DFT results

Calculations on RbCN in #59 (keeping the KCN lattice) with HSE06 yield a computed band gap of 6.58 eV.
Calculations on LaGeNO2 in Imma with DD-r2SCANH yield a computed band gap of 2.59 eV.
With r2SCAN+SOC, we obtain for K2CaCd2Te4 in #12 a computed band gap of 1.61 eV.
Calculations on Hf4LiCu in #65 with HSE06 yield a computed band gap of 0.00 eV.
Calculations on EuMnSbF in Pmmn (at 4.5 GPa) with SOGGA11-X yield a computed band gap of 2.78 eV.
Calculations on InAl2N3 in I-4m2 (+1% biaxial strain in the (001) plane) with r2SCAN+rVV10 yield a computed band gap of 2.18 eV.
Calculations on Au2BrI in #113 (ε = +1% along [110], all other strain components zero) with DD-r2SCANH+SOC yield a computed band gap of 2.75 eV.
With PBEsol, we obtain for full-Heusler Ba2AuSb (biaxially strained by +4.5% in the (001) plane, cell otherwise fixed) a computed band gap of 0.47 eV.
Calculations on In2GaAlO6 in #187 (biaxially strained by +2.4% in the (0001) plane, cell otherwise fixed) with HSE06 yield a computed band gap of 3.12 eV.
Calculations on Al2BPAs2 in #156 (pressure: 3 GPa) with revM11 yield a computed band gap of 5.64 eV.
With DSH, we obtain for Rb2HOBr in #11 (-1% uniaxial deformation along [001]) a computed band gap of 7.58 eV.
Calculations on Zr3SSe5 in #156 with rVV10 yield a computed band gap of 0.33 eV.
With rVV10, we obtain for W2CoIrNi2Si6 in Fmm2 a computed band gap of 0.00 eV.
Calculations on AuAlSeS in #28 with DD-RSH-CAM yield a computed band gap of 3.09 eV.
With r2SCAN, we obtain for Ba4S3O in #12 a computed band gap of 2.25 eV.
With HSE06, we obtain for LiAgCl2 in #115 a computed band gap of 3.95 eV.
With GW (G0W0 from r2SCAN), we obtain for InGa5Sb6 in #146 ((0001) plane strained biaxially by -2%) a computed band gap of 0.72 eV.
Calculations on tetragonal zircon BiVO4 with r2SCAN50 yield a computed band gap of 6.64 eV.
Calculations on MgCd2HgTe4 in Pm (at 4 GPa) with HSE06 yield a computed band gap of 1.53 eV.
Calculations on CaCrF6 in #166 (keeping the SrCrF6 lattice) with LDA yield a computed band gap of 0.00 eV.
With HSE06, we obtain for LiSi2As3 in Imm2 a computed band gap of 0.68 eV.
Calculations on Ti2MoGe2Si4 in #21 with rVV10 yield a computed band gap of 0.00 eV.
With HSE03, we obtain for Zn2GaAl in #12 a computed band gap of 0.00 eV.
Calculations on K2AgSb in #63 (-1.5% uniaxial deformation along [100]) with HSE06 yield a computed band gap of 1.67 eV.